Computed values

Within r2SCAN+U+rVV10, the (100) surface plane of H7N2O5PV (P2_1, No. 4) (terminated by H over H and H) is found to have a vertical relaxation of surface hydrogen (negative towards the centre of the slab) of 0.03 angstrom. The (0001) surface plane of Al2CaGe2 (P-3m1, No. 164) (terminated by Al over Ge) was studied in r2SCAN, where its vertical relaxation of surface aluminum (negative towards the centre of the slab) equals -0.19 angstrom.